Computed values

Formula	Symmetry	System	Theory	Remark	Result
MoAg	Cmmm	+1% biaxial strain in the (100) plane	PBEsol	-	density of states within about 0.2 eV of the Fermi level 0.711 states/eV per atom; mean Fermi velocity 5.445 10⁵ m/s
L11 PtCu	R-3m	+1% biaxial strain in the (0001) plane	r2SCAN	doubtful	density of states within about 0.2 eV of the Fermi level 0.404 states/eV per atom
RuCuTi2	P4/mmm	in the RuCuAl2 lattice	PBE	-	density of states within about 0.2 eV of the Fermi level 0.881 states/eV per atom; mean Fermi velocity 2.805 10⁵ m/s
Heusler VNi2Sn	Fm-3m	-	revPBE	-	density of states within about 0.2 eV of the Fermi level 1.083 states/eV per atom; mean Fermi velocity 2.189 10⁵ m/s; largest spin moment on one atom 0.000 μB
TiPtS2Se2	P2/m	in the SnPtS2Se2 lattice	r²SCAN+rVV10	doubtful	density of states within about 0.2 eV of the Fermi level 0.225 states/eV per atom
Ca2TiRuO6	P4/mmm	in the Sr2TiRuO6 lattice	r2SCAN	-	density of states within about 0.2 eV of the Fermi level 0.131 states/eV per atom; spin polarisation near the Fermi level -93.43 %
Pt5NiGe3Si	Amm2	-	PBEsol	-	density of states within about 0.2 eV of the Fermi level 0.407 states/eV per atom
Mn2AuAl	Pmmm	biaxially strained by -1.5% in the (001) plane	LDA	-	density of states within about 0.2 eV of the Fermi level 0.891 states/eV per atom; mean Fermi velocity 2.759 10⁵ m/s; spin polarisation near the Fermi level -28.71 %; largest spin moment on one atom 2.610 μB